DFT results

compound  space group  system  method  result
CsLa3O5  Pnma, No. 62  -  HSEsol  computed minimum vertical gap between the valence and conduction bands 5.10 eV; computed band gap with SOC 4.97 eV; density 5.60 g/cm3; decomposition energy (negative if stable) 59 meV/atom
Ca4NF5  Immm  site: Ca1  r²SCAN+U ΔSCF, scaled to measurement  est. first 4f-to-5d transition energy of Ce(III) in absorption 2.40 eV
Ti3Ir3Al2  R3m, No. 160  -  r2SCAN meta-GGA  density 11.03 g/cm3; decomposition energy (negative if stable) 19 meV/atom; E_coh per atom 6.29 eV per atom
Gd2PdAl3  P21/m, No. 11  neutral V_Pd defect  r2SCAN meta-GGA  vacancy-induced Δμ_tot 0.38 μB
chalcopyrite silver gallium ditelluride  -  -  r²SCAN+rVV10  total magnetic moment per atom 0.00 μB/atom
Ca2(Se2O5)(SeO3)  P-1, No. 2  -  HSE06 hybrid DFT  computed minimum vertical gap between the valence and conduction bands 4.88 eV
Ba2PtCu(0001) slab  P63/mmc, No. 194  -  r2SCAN meta-GGA  ΔE_ads of undissociated N2 at the r²SCAN level -0.30 eV
ZnIn2SnP4  I-4  -  HSE06 hybrid DFT  computed minimum vertical gap between the valence and conduction bands 1.46 eV
AlSbTe  Pnma, No. 62  -  HSE06 hybrid DFT  N_v*K* for holes (HSE06) 1.8; m_h* in the lightest direction (HSE06) 0.40 m0; HSE06 hole effective mass along the heaviest direction 0.85 m0; smallest HSE06-calculated vertical energy distance from the hole band to the next band near the VB edge 0.17 eV; assured HSE06 complexity factor for holes 1.8; assured m*_DOS,h (HSE06) 0.78 m0
Mg2CdSe3  Cmc21, No. 36  -  r²SCAN+rVV10  total magnetic moment per atom 0.00 μB/atom
PbMg11Zn24O36  Fmm2  (100) surface  r2SCAN meta-GGA  γ_surf 1.80 J m⁻²
Ba3Fe2O6  P21/c, No. 14  -  r2SCAN meta-GGA  mean specific surface energy of the Wulff polyhedron 0.53 J m⁻²; surface area fraction of the dominant form on the equilibrium crystal shape 41 %; degree of flatness of the equilibrium particle shape 1.436; elongation of the crystal's equilibrium form 1.09; sphericity of the equilibrium crystal shape 0.86; energy of formation of a 5 nm nanocrystal -2.308 eV per atom